We ran PBEsol on HSE06 geometries on a N antisite on the Ga site in wurtzite GaN (charge +3, spin 1/2, about Cs symmetry, nucleus: Ga with 4 N at 1.92 to 1.95 Å, 1.92 Å from the atom with the most spin, mean of 2 alike) (remark: the isotropic part lacks core polarization) and found that its gallium-69 contact hyperfine constant is -95.0 MHz and its anisotropic part (A∥ − a_iso)/2 of the ⁶⁹Ga hyperfine interaction is -2.03 MHz.